Calculated properties

Formula & Symmetry & Case & Theory & Remark & Result & expt. \\
\hline
CsCP & R3m & - & DFT-PBEsol & - & mean electronic relative permittivity 2.770; long-wavelength refractive index (mean over directions) 1.664; birefringence (extraordinary less ordinary index) 0.222 & - \\
LuYO$_{3}$ & P2/m & - & DFT-PBEsol & - & mean electronic relative permittivity 4.564; long-wavelength refractive index (mean over directions) 2.136 & - \\
HfS6TiZr & P3m1, No. 156 & - & r²SCAN+D3(BJ) & doubtful & mean electronic relative permittivity 9.961; long-wavelength refractive index (mean over directions) 3.156 & - \\
Co$_{4}$P$_{4}$SeS$_{3}$ & R3 & - & DFT-PBEsol & - & mean electronic relative permittivity 21.45; long-wavelength refractive index (mean over directions) 4.632 & - \\
Ba$_{2}$Ag$_{5}$SbSe$_{5}$S & Cm & - & DFT-r2SCAN & doubtful & mean electronic relative permittivity 9.180; long-wavelength refractive index (mean over directions) 3.030 & - \\
Mg$_{3}$ZnSi$_{4}$O$_{12}$ & C2 & - & r²SCAN+D3(BJ)-ATM & - & mean electronic relative permittivity 2.362; long-wavelength refractive index (mean over directions) 1.537 & - \\
CdInGaSe2Te2 & C2 & - & SOGGA11 & - & mean electronic relative permittivity 6.917; long-wavelength refractive index (mean over directions) 2.630 & - \\
Na$_{2}$TlBiI$_{4}$Br$_{2}$ & P1 & - & DFT-r2SCAN & - & mean electronic relative permittivity 4.322; long-wavelength refractive index (mean over directions) 2.079 & - \\
zinc silicon nitride & R3m & in the ZnGeN$_{2}$ lattice & DFT-r2SCAN & doubtful & mean electronic relative permittivity 5.769; long-wavelength refractive index (mean over directions) 2.402 & ZnSiN2 (Pna21): refractive index = 2.205 (film, at 676.4 nm, along c, TE max guided mode, assumed to be n_z) \\
Na2Mg2SbP & P4mm & 1 + 1 superlattice & DFT-PBEsol & doubtful & mean electronic relative permittivity 8.408; long-wavelength refractive index (mean over directions) 2.900 & - \\
NaLi$_{3}$Cl$_{3}$Br & Pm-3m & - & DFT-r2SCAN & - & mean electronic relative permittivity 2.786; long-wavelength refractive index (mean over directions) 1.669; birefringence (extraordinary less ordinary index) 0.000 & - \\
magnesium orthosilicate & P-3m1 & - & r²SCAN+D4 & - & mean electronic relative permittivity 2.708; long-wavelength refractive index (mean over directions) 1.646; birefringence (extraordinary less ordinary index) 0.025 & Mg2SiO4 (forsterite, Pnma): size of the birefringence = 0.035 (at 589 nm); Mg2SiO4 (olivine): refractive index = 1.651 (at 589 nm, mean index) \\
LiIrTe$_{2}$ & R-3m & - & DFT-PBEsol & doubtful & mean electronic relative permittivity 18.56; long-wavelength refractive index (mean over directions) 4.308 & - \\
BaSr$_{3}$Cl$_{4}$Br$_{4}$ & I4mm & - & DFT-PBEsol & - & mean electronic relative permittivity 3.241; long-wavelength refractive index (mean over directions) 1.800; birefringence (extraordinary less ordinary index) -0.011 & - \\
Ga2Al2PAs3 & Fmm2 & -0.75% biaxial strain in the (001) plane & DFT-PBEsol & doubtful & mean electronic relative permittivity 10.83; long-wavelength refractive index (mean over directions) 3.291 & - \\
CsAg$_{2}$F$_{3}$ & Immm & - & DFT-PBEsol & doubtful & mean electronic relative permittivity 3.466; long-wavelength refractive index (mean over directions) 1.862 & - \\
Cd$_{2}$Be$_{4}$SOTe$_{4}$ & C2 & - & DFT-PBEsol & doubtful & mean electronic relative permittivity 8.181; long-wavelength refractive index (mean over directions) 2.860 & - \\
orthorhombic lanthanum gallate & - & - & DFT-PBEsol & - & mean electronic relative permittivity 5.075; long-wavelength refractive index (mean over directions) 2.253 & - \\
KZrSbO5 & C2/c & - & r²SCAN+D3(BJ)-ATM & - & mean electronic relative permittivity 3.544; long-wavelength refractive index (mean over directions) 1.883 & - \\
Al2AsSb & Pmn21 & - & AK13 & - & mean electronic relative permittivity 8.360; long-wavelength refractive index (mean over directions) 2.891 & - \\
Mg2AlBiO6 & R3 & - & DFT (LDA) & - & mean electronic relative permittivity 4.312; long-wavelength refractive index (mean over directions) 2.077; birefringence (extraordinary less ordinary index) -0.164 & - \\
GaB2N2P & I-4m2 & - & DFT-PBEsol & doubtful & mean electronic relative permittivity 7.635; mean lattice thermal conductivity at 300 K 49.51 W/(m K); lattice thermal conductivity across the c axis at 300 K 58.62 W/(m K); mean lattice thermal conductivity at 300 K with a single isotope of each element 52.53 W/(m K); long-wavelength refractive index (mean over directions) 2.763 & - \\
Mg3SeS2 & Cmcm & - & DFT (LDA) & - & mean electronic relative permittivity 5.936; long-wavelength refractive index (mean over directions) 2.436 & - \\
Ba$_{4}$AsBrCl$_{4}$ & Cm & - & DFT-PBEsol & - & mean electronic relative permittivity 4.024; long-wavelength refractive index (mean over directions) 2.006 & - \\
Ba4P2O & Cmce & +1% biaxial strain in the (001) plane & DFT-r2SCAN & doubtful & mean electronic relative permittivity 6.972; long-wavelength refractive index (mean over directions) 2.640 & - \\
YGaF6 & Fm-3m & - & DFT (LDA) & - & mean electronic relative permittivity 2.067; long-wavelength refractive index (mean over directions) 1.438; birefringence (extraordinary less ordinary index) 0.000 & - \\
Cs3AgO2 & Ibam & - & DFT-r2SCAN & - & mean electronic relative permittivity 3.689; long-wavelength refractive index (mean over directions) 1.921 & - \\
InAuZrCl$_{6}$ & P3m1 & - & DFT (LDA) & - & mean electronic relative permittivity 4.024; long-wavelength refractive index (mean over directions) 2.006 & - \\
KAu$_{2}$PSe$_{4}$ & I222 & - & DFT-PBEsol & doubtful & mean electronic relative permittivity 7.915; long-wavelength refractive index (mean over directions) 2.813 & - \\
Mg$_{4}$BeCdTe$_{6}$ & Cm & - & DFT-PBEsol & - & mean electronic relative permittivity 6.367; long-wavelength refractive index (mean over directions) 2.523 & - \\
LuFClI & R3m & - & SG4 & - & mean electronic relative permittivity 4.189; long-wavelength refractive index (mean over directions) 2.047; birefringence (extraordinary less ordinary index) -0.188 & - \\
KYSeS & C2/m & - & r²SCAN+D3(BJ) & - & mean electronic relative permittivity 4.623; long-wavelength refractive index (mean over directions) 2.150 & - \\